When As3N5 (C2/c) is calculated with r2SCAN, the average volume per atom is 15 Å^3/atom.
We ran PBEsol on V2Cu3Pd3 (Fmmm) and found that its average volume per atom is 13 Å^3/atom.